DFT results

Y2Au2Zn (Cmmm) by PET-MAD-S 1.6 (machine-learned potential) -> bulk modulus 78 GPa
CsAgS (P4/nmm) by DFT (r2SCAN) -> volume 28.1 Å³/atom
GeAs₂Te₄ (R3̄m), under biaxial strain of -1.2% in the (0001) plane by hybrid DFT (HSE06) -> calculated band gap 0.53 eV
NiAu₂CuSn₂ (Immm) by vdW-DF -> density of states within about 0.2 eV of the Fermi level 0.498 states/eV per atom
MnZn3Te4 (P-42m), -0.8% biaxial strain in the (110) plane by DFT (LDA) -> magnetic moment 0.00 μB/atom
SmYO2Br2 (Imma), -1% biaxial strain in the (001) plane by MACE-MPA-0+D3(BJ) (machine-learned potential) -> volume 20.5 Å³/atom
BaCa2F6 (Immm) by DFT (r2SCAN) -> lowest optical phonon at the zone centre (negative if imaginary) 110.2 cm⁻¹, mean electronic relative permittivity 2.242, long-wavelength refractive index (mean over directions) 1.497
SrCaMgAsP (Cmc2₁) by DFT (PBEsol) -> longitudinal speed of sound in a polycrystal 5.120 km/s, transverse speed of sound in a polycrystal 3.071 km/s, elastic Debye temperature 346.6 K
Sc₂SiTe (R3m), with the lattice vectors of Sc₂GeTe by hybrid DFT (HSE06) -> density of states within about 0.2 eV of the Fermi level 0.133 states/eV per atom
MgHfNi₂ (Fm3̄m) by optB88-vdW -> volume 14.8 Å³/atom
Nb₃Mo₂Rh (P4/mmm) by PET-OMAD-S (machine-learned potential) -> volume 16.1 Å³/atom
LaYO3 (C2/m) by hybrid DFT (HSE06) -> calculated band gap 5.48 eV